First-principles data

sulfur diffusion via the Si²⁺–O–Si⁴⁺ bridge (across site 21, ∠Si–O–Si = 150°) in Si(001)/SiO$_2$ interface model B strained by -1.5% / r2SCAN (VASP, on a learned potential's structure) / energy change in the hop: 0.184 eV / migration barrier: 0.776 eV
Ga jump along O-Y-O, with Y replacing Si⁴⁺, at a +4.0%-strained Si(110)/SiO$_2$ interface (model C, around site 2, ∠Si-O-Si = 123° and 140°) / PET-MAD (a learned potential) / energy change in the hop: 0.139 eV / migration barrier: 0.194 eV
Ga hopping along Si⁰-Si³⁺-O at a Si(111)/SiO2 interface, model A (entry 3: Si-Si 2.34 Å, Si-O-Si 124°) / PET-MAD (a learned potential) / energy change in the hop: 1.27 eV / migration barrier: 1.32 eV
O hopping along Si⁰-Ge(for Si³⁺)-SiH2(for O) at a Si(111)/SiO2 interface, model E (entry 33: Si-Si 2.43 Å, Si-O-Si 131°) at -3.0% strain / PET-MAD (a learned potential) / energy change in the hop: -0.146 eV / migration barrier: 1.66 eV
Pd hopping along O-Si⁴⁺-O in amorphous SiO2 with an oxygen vacancy (around 9: Si-O-Si 118° and 126°) / PET-MAD (a learned potential) / energy change in the hop: -3.26 eV / migration barrier: 2.00 eV
Al hopping along Ge(for Si³⁺)-O-Si⁴⁺ at a Si(111)/SiO2 interface, model A (across 40: Si-O-Si 159°) at +0.7% strain / PET-MAD (a learned potential) / energy change in the hop: 1.56 eV / migration barrier: 1.97 eV
O hopping along Si⁰-Si³⁺-O at a thick Si(001)/SiO2 interface, model F (entry 7: Si-Si 2.35 Å, Si-O-Si 131°) / PET-MAD (a learned potential) / energy change in the hop: 6.19 eV / migration barrier: 6.68 eV
Be migration along O-Si⁴⁺-O at the Si(110)/SiO$_2$ interface (model B, around site 8, Si-O-Si angles 129° and 139°) / r2SCAN (CP2K, relaxed) / energy change in the hop: -0.0914 eV / migration barrier: 1.73 eV
Ca hopping along O-Si⁴⁺-O in amorphous SiO2, model A (around 1: Si-O-Si 119° and 138°) / PET-MAD (a learned potential) / energy change in the hop: -0.00317 eV / migration barrier: 0.649 eV
Se hop across Si-O-Si unit no. 16 (130°), along Si(IV)-O-Si(IV), in SiO$_2$ glass (model B, strain -2.1%) / r2SCAN (VASP, on a learned potential's structure) / energy change in the hop: 0.0629 eV / migration barrier: 1.01 eV
O migration path Ge(on Si0)-Si2+-BH(on O) (SiO$_2$/Si(001) interface, model A, entry #20, Si-Si = 2.36 Å, Si-O-Si = 139 deg) / HSE06 (VASP, on a learned potential's structure) / energy change in the hop: -1.32 eV / migration barrier: 1.67 eV
Li hopping along Si¹⁺-Si¹⁺-O at a Si(110)/SiO2 interface, model H (entry 5: Si-Si 2.29 Å, Si-O-Si 114°) / PET-MAD (a learned potential) / energy change in the hop: -1.88 eV / migration barrier: 0.693 eV